Simulation summary

Task: estimate the DFT-r2SCAN result for an ordered alloy with lanthanum at a site fraction x = 1/16 on the tungsten sublattice of W [Im-3m] (charge-neutral W15La cell with Pm-3m symmetry, uniaxial tensile loading along [100], all other stress components relaxed to zero).
Answer: bond length d of the most stretched W–W pair at a tensile strain of 12.5% 3.797 Å and bond length d of the most stretched W–W pair at a tensile strain of 15% 3.943 Å